Formula & Symmetry & System & Method & Remark & Surface energy [J/m²] \\
\hline
In3S6Sb & P21/m & (2 0 1) face & r²SCAN & may be polar & 0.26 \\
NbMoN3 & Cmcm & (021) surface & GGA-PBEsol & - & 1.43 \\
GaSi5Ta3 & C2 & (2 0 1) face & r²SCAN & - & 2.06 \\
Hf2V3Si & P63/mmc & (11-20) surface & r²SCAN & - & 2.01 \\
(SF6)(F2) & P-1 & (02-1) surface & r²SCAN+rVV10 & perhaps lowered by a distortion & 0.08 \\
B4Cr3 & Immm & (1 0 1) face & r²SCAN & - & 2.61 \\
Be15Ge15P32Tl2 & P-4 & (1 0 1) face & r²SCAN & - & 1.03 \\
LaNiGa & Pnma & (211) surface, no spin & r²SCAN & perhaps lowered by a distortion & 1.02 \\
C6InNb12PbSi4 & P-6 & (11-20) face & r²SCAN & - & 1.89 \\
Br3LiPb3Se4Si & P3m1 & (01-11) face & r²SCAN & - & 0.13 \\
Li2LaSiN3 & C2/m & (11-1) surface & r²SCAN & - & 0.67 \\
CGe7In7O28Y & P1 & (-1 1 1) face & r²SCAN & - & 1.11 \\
BaLa2MnO5 & I4/mcm & (1 1 2) face, another termination & r²SCAN+U & may be polar & 1.17 \\
Al5Hf2Ir5Os5Ti2Zr & C2 & (3 0 1) face & r²SCAN & may be polar & 2.86 \\
C21Sc17Ta4Ti4 & P-1 & (1 0 -1) face & r²SCAN & - & 1.92 \\
ErScS3 & Pnma & (101) surface & r²SCAN & - & 0.78 \\
Al4Cr2GaO18V5 & P-1 & (1 1 0) face & r²SCAN & - & 1.52 \\
beta-Si2Th & - & (11-20) face & r²SCAN+rVV10 & - & 1.17 \\
Zr5W3Re4Si6 & Amm2 & (100) surface & r²SCAN & - & 2.89 \\
cubic RhSi & P213 & (1 0 0) face & r²SCAN & - & 1.51 \\
Hf3N16Na4Ti9 & Pm & (0 0 1) face & r²SCAN & - & 1.08 \\
PbSn3Te4 & Pm-3m & (100) surface & r²SCAN+rVV10 & - & 0.34 \\
CuLaS3Sr & Pnma & (1 0 1) face & r²SCAN & - & 0.66 \\
La4Pt6O19 & I23 & (321) surface & r²SCAN & - & 1.61 \\
Be3GeN5P & C2 & (1 1 2) face & r²SCAN & may be polar & 2.87 \\
Ga2PdPr & Cmcm & (0 1 0) face & r²SCAN & - & 1.00 \\
As4HgIn4Se & R3m & (11-26) face & r²SCAN+rVV10 & perhaps lowered by a distortion & 0.76 \\
DyS3Sc & Pnma & (1 2 1) face & r²SCAN+rVV10 & - & 0.91 \\
Al7Ti3 & C2/m & (3 1 0) face & r²SCAN & - & 1.75 \\
BaLaMgNO5W & P1 & (1 -1 0) face & r²SCAN & - & 1.18 \\
Pd5Pb3 & Pmmn & (012) surface & r²SCAN & - & 0.89 \\
Co4Ge6Mn & I-42m & (1 0 0) face & r²SCAN & - & 1.31 \\